Simulation summary

the intermetallic CuAl (100) surface (space group C2/m) (Cu termination above Al) was studied in r2SCAN, where its work function equals 4.5 eV. Within r2SCAN, the (001) surface of ScNiRu (space group Imma) (ending in half a plane of Ni over Sc) is found to have a surface energy of 2.1 J/m2. A (011) slab of zirconium titanium nitride Zr₂TiN (space group Immm) (half a plane of Ti termination above Zr) was studied in r2SCAN, where its outer atoms move out from slab middle (Ti) equals -0.26 Å. Within r2SCAN+rVV10, a (110) slab of silver zinc iodide Ag₂ZnI₄ (space group Pmn2₁) (Zn termination above I, from the bulk band edges) is found to have an ionization energy of 6.1 eV. Within r2SCAN, a (001) slab of tantalum niobium oxide TaNbO₄ (space group C2/m) (O termination above Ta) is found to have a calculated gap at face of 0.28 eV. Within r2SCAN, a chemically disordered alloy of YLuO₃ (space group Ia3̄) is found to have a volume of 14 Å³/atom. Within r2SCAN, ruthenium interstitial migration in zincblende BAs (space group F4̄3m) (charge state 0, unpaired electrons: 2) is found to have a migration barrier (in all three dimensions) of 2.10 eV. Experiment gives SnI2 (C2/m) a formation enthalpy of -149 kJ/mol, or -0.515 eV/atom (298 K). Within r2SCAN+rVV10, the tin iodide SnI₂ (space group P6₃mc) is found to have a formation energy of -0.5 eV/atom. Within DD-RSH-CAM, a magnesium self-interstitial in magnesium gallium fluoride MgGaF₅ (space group C222₁) (remark: further charges may be stable) is found to have a transition level above valence band (+2/+1) of 10.27 eV and a transition level below conduction band (+2/+1) of 2.58 eV. The complex formed by substitutional oxygen on the selenium site and substitutional tantalum on the tungsten site in 2H-WSe₂ (space group P6₃/mmc) was studied in HSE06 (remark: shallow levels aren't counted), where its highest stable charge equals 0 e and its lowest stable charge equals -1 e. Within HSE06, substitutional nitrogen on the oxygen site in K₃OI (space group Pm3̄m) is found to have a transition level above valence band (+1/0) of 0.75 eV and a transition level below conduction band (+1/0) of 1.63 eV. Substitutional iron on the gallium site in wurtzite GaN was studied in DD-RSH-CAM, where its zero phonon line (hole capture at charge -1) equals 3.32 eV, its relaxation energy (hole capture at charge -1) equals 0.61 eV, its mean phonon energy (hole capture at charge -1) equals 80 meV, its lower bound on the Huang Rhys factor (hole capture at charge -1) equals 7.7, its classical barrier to nonradiative capture (hole capture at charge -1) equals 3.00 eV and its emission peak if radiative (hole capture at charge -1) equals 2.71 eV. An oxygen monovacancy in zinc rhodium oxide ZnRh₂O₄ (space group Fd3̄m) (under the most favorable growth conditions for the defect) was studied in r2SCAN with HSE06 band edges, where its formation energy with Fermi level in mid gap equals 1.65 eV. Within r2SCAN, the Ba₂CaSeO₆ (110) surface (space group Fm3̄m) (2 O termination above Ba₂CaSeO₂, from the bulk band edges) is found to have an ionization energy of 5.9 eV. Within r2SCAN with HSE06 band edges, hydrogen in an interstitial position in ordoñezite (ZnSb₂O₆) (under the most favorable growth conditions for the defect) is found to have a formation energy with Fermi level in mid gap of -0.58 eV. A neutral iron monovacancy in zirconium iron germanide ZrFe₆Ge₄ (space group R3̄m) (Fe-rich chemical potentials) was studied in r2SCAN, where its formation energy equals 1.0 eV.